Simulation summary

Within r2SCAN, a Si vacancy near the interface of SiO2 on Si(001) under 1.5% biaxial tension (7.6 Å into the Si from interface 1, at a site bonded to 4 Si) (remark: one site in one model; shallow levels aren't counted) is found to have a stable charge state at the Si VBM of 0.00 e and an equilibrium defect charge for the Fermi level at E_C of Si of -1 e.

Within TASK, a Si dangling bond (backed by three Si) near the interface of Al-doped HfO2/SiO2 on Si(001) (0.7 Å into the Si from interface 4, the lower (001) face of Si against SiO2) (remark: one site in one model; shallow levels aren't counted) is found to have a stable charge state at the Si VBM of 0.00 e and an equilibrium defect charge for the Fermi level at E_C of Si of -1 e.